Si, carbon-fluorine pair (C(Si)–F(i)), charge 0, spin 1/2, about Cs symmetry, nucleus: Si with 1 F at 1.83 Å, 1 C at 1.95 Å and 2 Si at 2.38 to 2.39 Å, with the most spin / HSE06 (remark: this charge is never the stable one; probably depends on the cell's size; the isotropic part lacks core polarization) / ²⁹Si isotropic hf coupling (Axx + Ayy + Azz)/3 -133 MHz / ²⁹Si anisotropic HFCC A_aniso (A∥ = A_iso + 2A_aniso) -18.4 MHz